hydroxylated α-cristobalite SiO₂(101) (single silanols, 4.9 OH/nm²), surface O atom (bonded to Si, and to Hf of the adsorbate; 0.3 Å below the adsorbate-free surface's top heavy atom) beside the adsorbed product of the step O-HfI3* + H2S → O-HfI2(SH)* + HI (earlier: HfI4 binds at O-H and loses I as HI), surface coverage 0.61 nm⁻² by HSE06 ΔSCF on r2SCAN+rVV10 geometries (remark: its lab check passed, but had no case like this; the product may have lower forms) => O 1s core ionization energy (relative to the vacuum level of the surface with no adsorbate, calibrated using one experimental peak) 537.08 eV, O 1s relative binding energy (substrate line set to zero) -0.87 eV